{"formula": "amorphous InZnO_x (In/Zn = 1/3)", "case": "In atom (with a share of the trapped electrons; neighbours O at 2.19, 2.27, 2.28 and 2.29 Å; nearest metal Zn at 2.55 Å; 2.57 Å from the defect) at interstitial H (charge -1; as a hydroxyl; nearest metals In at 2.6 Å, Zn at 2.7 Å, In at 2.7 Å, Zn at 2.9 Å and Zn at 2.9 Å)", "xc": "r2SCAN ΔSCF", "remark": "not checked against measurements; a learned potential made the glass; it may ionize in a larger cell; metals trap two of the electrons, and in HSE06 such forms are almost never as stable as charge +1; includes a lasting rearrangement of the glass; without the cell's charged background, about 0.2 eV higher per unit of positive charge", "In 3d binding energy relative to the average for indium in the defect-free film [eV]": -0.35}
{"formula": "ZrSiO4", "sg": "I41/amd", "case": "F on O's site next to interstitial H, charge -1, spin 1/2, about C1 symmetry, nucleus: H with 1 Si at 1.46 Å, part of the defect, 2.7 Å from the atom with the most spin", "xc": "HSE", "weakest principal component of the ¹H hyperfine interaction [MHz]": 4.39, "middle principal ¹H HFC value by magnitude [MHz]": -13.6, "¹H principal hyperfine coupling constant (largest in magnitude) [MHz]": -15.1}
{"formula": "the aqueous cleavage of the Ta-O bond of TaO(OH)2-OTaO(OH)2 (a cluster model of Ta2O5) by water", "case": "6 further explicit waters, in pure water, hydrolysis", "xc": "LC-ωPBE-D3(BJ)/SMD//B3LYP-D4", "remark": "this method missed its lab check; includes the metal's uptake of water; the metal may hold too few waters; forms with a further bridge, which can be much lower, were left out", "Gibbs free energy of the reactant complex relative to the separated reactants at 25 °C [kJ mol⁻¹]": -119.5, "G(TS) − ΣG(isolated reactants) for Ta–O bond cleavage at 25 °C [kJ mol⁻¹]": -53.5, "Gibbs free energy of the product complex relative to the separated reactants at 25 °C [kJ mol⁻¹]": -78.2}
{"formula": "Ni", "sg": "Fm-3m, #225", "case": "diffusion of interstitial sulfur, ferromagnetic phase", "xc": "r2SCAN + harmonic transition-state theory on rescaled RPBE geometries and vibrations", "remark": "not checked against measurements; this functional tends to overestimate metals' moments; most of the impurity would be trapped at vacancies, so a measured diffusivity would be lower", "base-10 logarithm of the diffusivity D (m²/s) at 100 °C": -19.8, "base-10 logarithm of the diffusivity D (m²/s) at 400 °C": -13.4, "base-10 logarithm of the diffusivity D (m²/s) at 800 °C": -10.3, "diffusion E_a (local Arrhenius slope, 400 °C) [eV]": 1.07, "log10 D_0 (D_0 in m²/s, T = 400 °C)": -5.3}